Simulation summary

Task: estimate the r2SCAN+U+rVV10 shifted to the HSE06 gap result for ordered Cs0.5K0.5FeBr4 in P-1.
Answer: optical absorption edge at 1 μm⁻¹ (direct transitions only) 3.07 eV, calculated absorption onset energy minus bandgap 0.03 eV, optical absorption edge at 10 μm⁻¹ (direct transitions only) 3.17 eV, α at 589 nm (direct transitions only) 0.00 per μm and η_max of an ideal 0.5 μm thick solar cell (direct transitions only) 3.9 %

Task: estimate the r2SCAN+U shifted to the HSE06 gap result for Mg3Mn3(AsO4)4 in P21/c.
Answer: optical absorption edge at 1 μm⁻¹ (direct transitions only) 4.62 eV, calculated absorption onset energy minus bandgap 0.97 eV, optical absorption edge at 10 μm⁻¹ (direct transitions only) 5.75 eV, α at 589 nm (direct transitions only) 0.00 per μm and η_max of an ideal 0.5 μm thick solar cell (direct transitions only) 0.0 %

Task: estimate the r2SCAN+rVV10 shifted to the HSE06 gap result for DyTmH2Cl4 in P-6m2 (remark: 4f levels left out).
Answer: optical absorption edge at 1 μm⁻¹ (direct transitions only) 5.41 eV, calculated absorption onset energy minus bandgap 0.01 eV, optical absorption edge at 10 μm⁻¹ (direct transitions only) 5.70 eV, α at 589 nm (direct transitions only) 0.00 per μm and η_max of an ideal 0.5 μm thick solar cell (direct transitions only) 0.0 %

Task: estimate the r2SCAN shifted to the HSE06 gap + SOC result for Rb2BiWO4(PO4) in Ibca.
Answer: optical absorption edge at 1 μm⁻¹ (direct transitions only) 4.83 eV, calculated absorption onset energy minus bandgap 0.08 eV, optical absorption edge at 10 μm⁻¹ (direct transitions only) 4.87 eV, α at 589 nm (direct transitions only) 0.00 per μm and η_max of an ideal 0.5 μm thick solar cell (direct transitions only) 0.0 %

Q: What does r2SCAN shifted to the HSE06 gap + SOC give for Fr2LiAl3F12 in R-3m?
A: The optical absorption edge at 1 μm⁻¹ (direct transitions only) is 9.15 eV, the calculated absorption onset energy minus bandgap is 0.04 eV, the optical absorption edge at 10 μm⁻¹ (direct transitions only) is 9.98 eV, the α at 589 nm (direct transitions only) is 0.00 per μm and the η_max of an ideal 0.5 μm thick solar cell (direct transitions only) is 0.0 %.

Q: What does r2SCAN shifted to the HSE06 gap + SOC give for Na2PbMgF6 in R3?
A: The optical absorption edge at 1 μm⁻¹ (direct transitions only) is 5.77 eV, the calculated absorption onset energy minus bandgap is 0.02 eV, the optical absorption edge at 10 μm⁻¹ (direct transitions only) is 5.91 eV, the α at 589 nm (direct transitions only) is 0.00 per μm and the η_max of an ideal 0.5 μm thick solar cell (direct transitions only) is 0.0 %.

Task: estimate the r2SCAN+rVV10 shifted to the HSE06 gap result for Gd(OH)2I in P21/m.
Answer: optical absorption edge at 1 μm⁻¹ (direct transitions only) 3.90 eV, calculated absorption onset energy minus bandgap 0.15 eV, optical absorption edge at 10 μm⁻¹ (direct transitions only) 5.28 eV, α at 589 nm (direct transitions only) 0.00 per μm and η_max of an ideal 0.5 μm thick solar cell (direct transitions only) 0.1 %

Task: estimate the r2SCAN shifted to the HSE06 gap result for YPdF6 in P-1.
Answer: optical absorption edge at 1 μm⁻¹ (direct transitions only) 2.91 eV, calculated absorption onset energy minus bandgap 0.10 eV, optical absorption edge at 10 μm⁻¹ (direct transitions only) 3.56 eV, α at 589 nm (direct transitions only) 0.00 per μm and η_max of an ideal 0.5 μm thick solar cell (direct transitions only) 2.4 %

Task: estimate the r2SCAN+rVV10 shifted to the HSE06 gap result for Rb2AsBr5 in I4mm.
Answer: optical absorption edge at 1 μm⁻¹ (direct transitions only) 3.60 eV, calculated absorption onset energy minus bandgap 0.27 eV, optical absorption edge at 10 μm⁻¹ (direct transitions only) 3.64 eV, α at 589 nm (direct transitions only) 0.00 per μm and η_max of an ideal 0.5 μm thick solar cell (direct transitions only) 0.8 %

Task: estimate the r2SCAN+U shifted to the HSE06 gap result for Li2MnWO6 in R3.
Answer: optical absorption edge at 1 μm⁻¹ (direct transitions only) 2.81 eV, calculated absorption onset energy minus bandgap 0.10 eV, optical absorption edge at 10 μm⁻¹ (direct transitions only) 3.14 eV, α at 589 nm (direct transitions only) 0.00 per μm and η_max of an ideal 0.5 μm thick solar cell (direct transitions only) 6.5 %

Task: estimate the r2SCAN shifted to the HSE06 gap result for Y2CuS4 in P21/c.
Answer: optical absorption edge at 1 μm⁻¹ (direct transitions only) 2.76 eV, calculated absorption onset energy minus bandgap 0.07 eV, optical absorption edge at 10 μm⁻¹ (direct transitions only) 3.04 eV, α at 589 nm (direct transitions only) 0.00 per μm and η_max of an ideal 0.5 μm thick solar cell (direct transitions only) 7.4 %

Task: estimate the r2SCAN+rVV10 shifted to the HSE06 gap result for Rb2SiCl5F in I4mm.
Answer: optical absorption edge at 1 μm⁻¹ (direct transitions only) 5.69 eV, calculated absorption onset energy minus bandgap 0.69 eV, optical absorption edge at 10 μm⁻¹ (direct transitions only) 7.13 eV, α at 589 nm (direct transitions only) 0.00 per μm and η_max of an ideal 0.5 μm thick solar cell (direct transitions only) 0.0 %